Calculated properties

| formula | space group | case | method | remark | result |
|---|---|---|---|---|---|
| clean β-Mo<sub>2</sub>N(001) | - | etch step *NH2 + *NH → *N + NH3(g) (NH3 forming from NH2 and a neighbouring NH; once the site has reacted with 3 HCl), 1.44 nm² supercell | rev-vdW-DF2//r²SCAN+rVV10 | not checked against measurements; its electronic state is in doubt; other bonds change too; r2SCAN+rVV10's magnetism here may be an artefact; the initial surface may have a lower form; the surface is metastable, as it has a lower form | E<sub>rxn</sub> to the separated products, best site found 1.46 eV |
| monoclinic ZrO<sub>2</sub> | - | lanthanum-fluorine pair (La<sub>Zr</sub>–F<sub>i</sub>), most stable configuration of each charge state | HSE | it may have changed its form; not checked against measurements | change in defect formation energy at -2% biaxial strain in the (001) plane for charge state -2, with the Fermi level at the VBM 594 meV |
| diamond (C) | - | chromium substitutional (Cr<sub>C</sub>), charge 0, spin 1, about Td symmetry, nucleus: C with 3 C at 1.50 to 1.51 Å and 1 Cr at 1.78 Å, 1.78 Å from the atom with the most spin, mean of 4 alike | PBEsol on HSE06 geometries | - | A<sub>iso</sub>(¹³C) -13.8 MHz; anisotropic ¹³C HFC A<sub>aniso</sub> (A∥ = A<sub>iso</sub> + 2A_aniso) 0.13 MHz; integrated spin magnetization in the atom's Voronoi volume -0.006 electrons |
| OsAl | No. 221 | vacancy-mediated migration of hafnium, Hf_Os + V_Os start, lowest-energy pair with Hf on the Al site, rich limits from the elemental phases or spontaneous vacancy formation, competing phases ignored | optB86b-vdW on r²SCAN geometries | the same calculation in r2SCAN missed its lab check; an upper bound; diffusion in real samples may be far faster | E<sub>a</sub> for diffusion, equilibrium c<sub>v</sub>, Os-rich 4.12 eV; E<sub>a</sub> for diffusion, equilibrium c<sub>v</sub>, Al-rich 3.39 eV |
| polar o-phase (Pca21) Hf<sub>0.5</sub>Zr<sub>0.5</sub>O<sub>2</sub> (111) layer between two grounded Ir (111) contacts | - | 6 cation planes thick, ordered alloy, fcc Ir strained to fit the film, abrupt single-domain model, polarization counted from cubic fluorite, with 1/2 O removed and 1/2 F added for each outermost cation at its top interface, polarized toward the top interface, planes counted from the interface that the polarization points away from | r²SCAN+rVV10 | not checked against measurements | local cation–anion polar displacement normal to the interface at cation plane 1 0.13 Å; local cation–anion polar displacement normal to the interface at cation plane 2 0.18 Å; local cation–anion polar displacement normal to the interface at cation plane 3 0.17 Å; local cation–anion polar displacement normal to the interface at cation plane 4 0.17 Å; local cation–anion polar displacement normal to the interface at cation plane 5 0.17 Å |
| rock-salt MgO | - | scandium-vacancy pair (Sc<sub>Mg</sub>–Vac<sub>Mg</sub>), most stable configuration of each charge state | HSEsol | the supercell may bias an open shell's anisotropy; not checked against measurements | minimum dE_f/dε over defect orientations for biaxial tensile strain in the (001) plane, q = +1, E<sub>F</sub> at the VBM -78 meV/%; largest (most positive) strain derivative of the formation energy among defect orientations, (001) biaxial tension, charge state +1, Fermi level at the valence band maximum -62 meV/%; rate of change of the formation energy with uniaxial-stress tensile strain along [110], q = +1, Fermi energy at the valence band edge, lowest value over orientations -37 meV/%; strain coefficient of the formation energy (tension positive) for uniaxial loading along [110] with free lateral relaxation, most positive over orientations, charge +1, Fermi level at E<sub>V</sub> -25 meV/% |
| surface reaction O<sub>2</sub>(ads) → 2 O(ads) on O-precovered tetragonal WSi<sub>2</sub>(112) (Si termination, 12.9 O/nm²) | - | supercell area of 1.24 nm² | RPBE//rev-vdW-DF2 | the surface itself rearranges; the layer rearranges into a higher form than its reference, and a lower one may exist; may include a further rebuilding of the surface; any barrier to entering the layer is left out | E<sub>TS</sub> − E(gas-phase reactant) -1.39 eV |
| amorphous oxide of In and Zn in the atomic ratio 1:2 | - | O atom (bonded to 3 In and 2 Zn at 2.02 to 2.42 Å), defect-free, melt-quenched sample 4 | LAK on r²SCAN geometries | such values missed their lab check; a learned potential made the glass | ¹⁷O QCC (C_Q) -2.39 MHz |
| Al_Si substitutional defect near the Si<sub>3</sub>N<sub>4</sub>/Al<sub>0.25</sub>Ga<sub>0.75</sub>N interface, polar-face model | - | 1.7 Å on the a-Si<sub>3</sub>N<sub>4</sub> side of interface 1, Al<sub>0.25</sub>Ga<sub>0.75</sub>N(0001) metal face, site bonded to 4 N atoms | HSE | one site in one model; this method missed its lab check; includes rebonding | defect level above the Al<sub>0.25</sub>Ga<sub>0.75</sub>N VBM for a change of charge from 0 to -1 with atoms frozen in the initial-state geometry 2.22 eV; E<sub>rel</sub> (q: 0 → -1, after the vertical transition) 1.07 eV; total mass-weighted displacement, 0/-1 5.5 amu^½ Å |
| Sb on Si's site near the interface of SiO2 on Si3N4 | - | 1.3 Å into the amorphous SiO2 from interface 2, at a site bonded to 1 N + 3 O | HSE | one site in one model; this method missed its lab check | thermodynamic charge-state transition energy (0/-1) measured from the valence band top of amorphous SiO<sub>2</sub> 3.39 eV; trap depth below the conduction band of amorphous SiO<sub>2</sub>, 0/-1 transition 4.08 eV |
| the aqueous cleavage of the Si-O bond of SiF3-OSiH3 (a cluster model of SiO2) by HF | - | 1 further explicit water, etchant at 1 mol/L, associative path | DLPNO-CCSD(T)/CBS//B3LYP-D4 plus ωB97M-V/SMD solvation | this method missed its lab check | relative Gibbs energy of the pre-reactive complex (25 °C, separated reactants as zero) 23.4 kJ/mol; ΔG‡(TS1) vs. separated reactants (Si–F formation + H transfer, 25 °C) 43.9 kJ/mol; G(first intermediate, adduct) − G(separated reactants) at 25 °C 38.6 kJ/mol; ΔG of TS2 vs. separated reactants (H transfer, 25 °C) 68.1 kJ/mol; Gibbs free energy of the product complex relative to the separated reactants at 25 °C 25.7 kJ/mol |
| amorphous oxide of In and Ga in the atomic ratio 1:1 | - | O atom (bonded to 2 In and 1 Ga; to 3 In and 1 Ga without the defect; 3.09 Å from the defect) at an O vacancy (charge +2; the missing O was bonded to 1 In and 2 Ga; nearest metals Ga at 1.8 Å, Ga at 2.3 Å, In at 2.5 Å, In at 3.1 Å and In at 3.4 Å) | r²SCAN | such values missed their lab check; a learned potential made the glass | ¹⁷O QCC (C_Q) 4.74 MHz; η<sub>Q</sub> 0.55 |
| Si(110), with one H on each top Si atom, then modified (added HCl: 1.6 per nm²) | - | recoil ejection of SiHCl2 from the surface, kick along the outward normal to the group SiHCl2 as a whole, which has 1 Si-Si bond to the surface and whose Si lies 1.09 Å below the highest atom, 1.25 nm² cell at 0 K | HSE06 on r²SCAN geometries | the same calculation in r2SCAN missed its lab check on differences between elements' cohesive energies | frozen-fragment dissociation energy for loss of neutral SiHCl<sub>2</sub> 2.75 eV |
| amorphous Ga-Zn oxide (Ga:Zn = 5:1) | - | O atom (neighbours Ga at 1.86 Å (which has 5 O), Zn at 1.96 Å (5 O), Zn at 1.97 Å (4 O), Ga at 2.14 Å (5 O)), defect-free, quenched sample 1, 1 eV broadening, energy scale calibrated to ZnO's measured peak | r²SCAN with a full core hole | not checked against measurements; a learned potential made the glass | oxygen K-edge photoabsorption cross section at peak 1 of 3 1.22 Mb; σ<sub>abs</sub> at O K-edge peak 2 of 3 0.88 Mb; photoabsorption cross-section σ at the 3rd of 3 O K-edge peaks 0.77 Mb |
| cubic BAs | No. 216 | diffusion of interstitial tantalum, path: the lowest for long-range travel, charge +1 | r²SCAN | not checked against measurements | lowest principal value of the elastic dipole difference, saddle point minus orientation-averaged ground state (positive = expansive) -9.5 eV; middle eigenvalue of ΔP = P<sub>saddle</sub> − ⟨P<sub>ground</sub> state⟩, with ⟨ ⟩ the average over orientations (positive for lattice expansion) 1.2 eV; largest eigenvalue of ΔP<sub>ij</sub> = P<sub>ij</sub>(saddle) − ⟨P<sub>ij</sub>(ground state)⟩ averaged over orientations (positive for lattice expansion) 19.4 eV |
| TiSi | No. 62 | iron in an interstitial position (Fe<sub>i</sub>) | optB86b-vdW on r²SCAN geometries | not checked against measurements | dissolution energy of Fe, referenced to bulk Fe 1.97 eV |
| Mo | No. 229 | randomly distributed substitutional Cr on Mo sites, 25.0 defects per 100 lattice sites, initialized ferromagnetically, no phonons, orientationally averaged, Mott two-current model without spin mixing | PBEsol + Kubo-Greenwood | spin mixing could raise it; functionals differ widely on it; from only two cells | residual (zero-temperature) resistivity 3.5 μΩ-cm; residual resistivity per unit defect concentration 0.14 μΩ cm per % of sites |
| NH<sub>2</sub>/NH-terminated β-Si<sub>3</sub>N<sub>4</sub>(0001) (6.0 NH<sub>2</sub> nm⁻², 6.0 NH nm⁻²) | - | reaction N-H* + VCl4 → N-VCl3* + HCl (first ligand exchange), 1.50 nm² supercell | RPBE//r²SCAN+rVV10 | not checked against measurements | pre-reaction adsorption energy, negative when bound 0.25 eV |
| amorphous In-Ga oxide (In:Ga = 1:2) | - | Ga atom (neighbours O at 1.81, 1.88 and 1.94 Å; H at 1.53 Å; nearest metal Ga at 3.04 Å; 1.53 Å from the defect) at an O vacancy holding two H (charge 0; as two H on metals; the missing O was bonded to 2 Ga; nearest metals Ga at 1.7 Å, Ga at 1.9 Å, Ga at 2.6 Å, In at 3.4 Å and In at 3.5 Å) | LAK on r²SCAN geometries | such values missed their lab check; a learned potential made the glass; includes a lasting rearrangement of the glass | ⁷¹Ga NMR quadrupolar coupling parameter C_Q -33.2 MHz; η<sub>Q</sub> 0.75 |
| gaseous TiH2CpCl | - | - | ωB97X-D3(BJ) | - | net dipole moment 3.48 D |
| amorphous In-Ga-Zn oxide (In:Ga:Zn = 2:1:3) | - | O atom (bonded to 3 In and 1 Zn; 2.86 Å from the defect) at an O vacancy (charge +2; the missing O was bonded to 3 In and 1 Ga; nearest metals In at 2.2 Å, In at 2.3 Å, In at 2.5 Å, Ga at 2.6 Å and Ga at 3.1 Å) | LAK on r²SCAN geometries | such values missed their lab check; a learned potential made the glass | ¹⁷O QCC (C_Q) 4.20 MHz |
| NbN | No. 225 | stretched along [111] with all other stress components relaxed to a constant 4 GPa hydrostatic pressure, stress and strain in excess of their hydrostatic values | GGA-PBEsol | in r2SCAN the structure is unstable, or nearly so, even before it's strained | true stress at 57.5% elongation 105.7 GPa; true stress at 60% elongation 103.5 GPa |
| hexagonal GeO<sub>2</sub> | - | hafnium-vacancy pair (Hf<sub>Ge</sub>–Vac<sub>O</sub>), charge +1, spin 1/2, about C1 symmetry, nucleus: Ge with 4 O at 1.73 to 1.75 Å, 3.19 Å from the atom with the most spin | r²SCAN on HSE06 geometries | this charge is never the stable one; the isotropic part lacks core polarization | ⁷³Ge Fermi contact hyperfine interaction -27.6 MHz; b(⁷³Ge) (hyperfine tensor with A∥ = a + 2b) -1.14 MHz |
| surface reaction SiClOCH(CH<sub>3</sub>)<sub>2</sub>* → CH<sub>3</sub>CH(CH<sub>3</sub>)O* + SiCl* on C54 TiSi<sub>2</sub>(131) (Si/Ti termination, a < b < c setting) | - | - | harmonic transition-state theory on r²SCAN+rVV10//rev-vdW-DF2 | the same calculation in rev-vdW-DF2 missed its lab check on barriers | log10 of the forward rate constant in s⁻¹ at 200 °C 7.5; log10 of the forward rate constant in s⁻¹ at 300 °C 8.4; log10 of the forward rate constant in s⁻¹ at 400 °C 9.1; log10 of the site-normalized backward rate constant in s⁻¹ at unit coverages, 300 °C 8.7 |
| amorphous phase of In-Ga-Zn-O with 2:3:1 cation stoichiometry | - | In atom (bonded to 6 O; 3.48 Å from the defect) at interstitial H (charge +1; as a hydroxyl; nearest metals Ga at 2.4 Å, Ga at 2.5 Å, Ga at 3.2 Å, Ga at 3.2 Å and In at 3.5 Å) | LAK on r²SCAN geometries | such values missed their lab check, which had only other elements; a learned potential made the glass; includes a lasting rearrangement of the glass; the sign means little, as η is near 1 | ¹¹⁵In quadrupole coupling C_Q (eQV_zz/h) 156 MHz |
| theta-Al2O3 | C2/m | Mg on Al's site next to Si on Al's site, charge -1, spin 1/2, on the Al site with 4 O at a mean 1.77 Å and the Al site with 6 O at a mean 1.93 Å, about C1 symmetry, nucleus: Al with 4 O at 1.77 to 1.82 Å, 2.56 Å from the atom with the most spin | PBEsol on HSE06 geometries | this charge is never the stable one | ²⁷Al nuclear quadrupole coupling constant (NQCC) 5.15 MHz; integrated spin magnetization in the atom's Voronoi volume 0.145 electrons |
| diamond-cubic Ge | Fd-3m | N on Ge's site next to a vacancy of Ge, at the measured lattice, charge -2, spin 1/2, about Cs symmetry, nucleus: Ge with 4 Ge at 2.45 to 2.49 Å, 4.33 Å from the atom with the most spin, mean of 2 alike | r²SCAN on HSE06 geometries | probably depends on the cell's size; sensitive to the k-mesh | integrated spin magnetization in the atom's Voronoi volume 0.036 electrons |
| stack of 6 WS<sub>2</sub> monolayers in AbA/BcB/AbA/BcB/CaC/BcB order from the bottom | - | stacking listed bottom to top, anions in uppercase | rev-vdW-DF2 | not checked against measurements | interlayer spacing between layers 1 and 2 from the bottom (nearest atomic planes) 3.051 Å; interlayer spacing between layers 2 and 3 from the bottom (nearest atomic planes) 3.051 Å; interlayer spacing between layers 3 and 4 from the bottom (nearest atomic planes) 3.051 Å; interlayer spacing between layers 4 and 5 from the bottom (nearest atomic planes) 3.051 Å; interlayer spacing between layers 5 and 6 from the bottom (nearest atomic planes) 3.051 Å |
| gas-phase ion-pair formation e⁻ + ScH(NMe2)2 → ScH(NMe2)⁻ + NMe2⁺ (rearranged) + e⁻ | - | - | ωB97M-V//ωB97X-D3(BJ) | not checked against measurements | E<sub>th</sub> (thermochemical, 0 K) 8.98 eV |
| the reaction SiH3N(CH3)2* → N(CH3)2* + SiH3* on Ni/Si-terminated NiSi(111) precovered with 1.9 dmap per nm² | - | 1.54 nm² cell, dmap: 1-dimethylamino-2-propoxide | r²SCAN+rVV10//rev-vdW-DF2 | the same calculation in rev-vdW-DF2 missed its lab check on clean surfaces' barriers; the layer has a lower arrangement that the search missed; any barrier to entering the layer is left out | E<sub>TS</sub> − E(gas-phase reactant) -0.77 eV |
| tetragonal SrTiO<sub>3</sub> | - | cobalt incorporated on the titanium sublattice (Co<sub>Ti</sub>), charge -2, spin 3/2, about Ci symmetry, nucleus: Ti with 6 O at 1.82 to 2.05 Å, 3.85 Å from the atom with the most spin, mean of 2 alike | r²SCAN on HSE06 geometries | not checked against measurements; some of the distortion may be the host's own | ⁴⁷Ti quadrupolar coupling constant -17.4 MHz |
| Br added to a threefold-coordinated C atom (bonded to three Si) near the interface of SiO<sub>2</sub> with the polar surfaces of 4H-SiC | - | depth 0.9 Å in the 4H-SiC, SiO<sub>2</sub> on C-face (000-1), interface 2 | r²SCAN | one site in one model; shallow levels aren't counted; a lower structure may be missing; its depth differs with its charge | thermodynamically stable charge state over the entire 4H-SiC band gap 0.00 e |